transition-state theory on optB88-vdW//r2SCAN+rVV10 (no better than guessing on published processes) predicts that the initial uptake of methoxo(methyl)bis(methylcyclopentadienyl)hafnium after the inhibitor butanethiol (100 Pa; a layer with a one-molecule gap in each cell wherever it stays) on bare Cu(111) versus amorphous HfO2 with 6.7 OH per nm² (precursor at 10 Pa) (remark: r2SCAN+rVV10 missed its lab check on sticking probabilities; first steps on ideal surfaces, not a film's selectivity; one patch of a glass that a learned potential made; this approach missed its lab check on selectivity; uptake on Cu(111) is rough; uptake on HfO2 may be too low) has a log10 of the uptake rate on Cu(111) over that on HfO2 (150 °C) of -28.4.